DFT results

rev-vdW-DF2 gives W-substituted NiAl(100) (Al-terminated, one Al → W, site depth 5.7 Å) a height of W above the clean surface's top atoms of -5.70 Å, a displacement of W from the lattice site of 0.02 Å, a distance from W to the nearest Ni of 2.50 Å, a distance from W to the nearest Al of 2.89 Å, a Bader charge of W of 0.33 e and a largest displacement of a host atom of 0.06 Å.